Computed values

RbRhSe2 [No. 166] | r2SCAN | density 5.962 g/cm³ | mean distance to the nearest neighbour 2.745 Å | lattice constant a 3.880 Å | lattice constant c 22.19 Å | mean distance from the Rb site to its 6 nearest neighbours 3.357 Å
magnesium aluminate spinel [No. 227], -2% equibiaxial strain in (110) | r2SCAN | density 3.684 g/cm³ | mean distance to the nearest neighbour 1.895 Å | shortest distance from O to its first shell of neighbours 1.889 Å | longest distance from O to its first shell of neighbours 1.927 Å | strain normal to the (110) plane 1.331 % [measured: unstrained MgAl2O4 (Fd-3m): density 3.6 g/cm³]
cinnabar-type mercury selenide | r2SCAN | density 8.336 g/cm³ | mean distance to the nearest neighbour 2.516 Å | lattice constant a 4.414 Å | lattice constant c 9.902 Å | mean distance from the Se site to its 4 nearest neighbours 2.893 Å [measured: HgSe (cubic, F-43m): density 8.21 g/cm³ (298 K)]
YTiNi4Ga2 [P-6m2] | r2SCAN | density 7.275 g/cm³ | mean distance to the nearest neighbour 2.478 Å | lattice constant a 4.049 Å | lattice constant c 8.216 Å | mean distance from the Ti site to its 14 nearest neighbours 2.765 Å
SbAlPAs [No. 9] | PBEsol | density 4.835 g/cm³ | mean distance to the nearest neighbour 2.460 Å | lattice constant a 8.707 Å | lattice constant b 7.794 Å | lattice constant c 6.707 Å | β of the conventional cell 129.8 °
CuHgAl4 [No. 123] | r2SCAN | density 5.805 g/cm³ | mean distance to the nearest neighbour 2.528 Å | mean distance from Hg to its 8 nearest neighbours 2.683 Å | mean distance from Cu to its 8 nearest neighbours 2.497 Å
MgTe [F-43m], -3.6% uniaxial strain along [001] | r2SCAN | density 3.769 g/cm³ | mean distance to the nearest neighbour 2.792 Å | shortest distance from Mg to its first shell of neighbours 2.792 Å | longest distance from Mg to its first shell of neighbours 2.792 Å | mean transverse strain 1.458 % [measured: unstrained MgTe (wurtzite, P63mc): density 3.85 g/cm³]
MgSn5 [No. 65] | PBEsol | density 6.713 g/cm³ | mean distance to the nearest neighbour 3.247 Å | lattice constant a 4.628 Å | lattice constant b 14.50 Å | lattice constant c 4.555 Å | mean distance from the Mg site to its 12 nearest neighbours 3.282 Å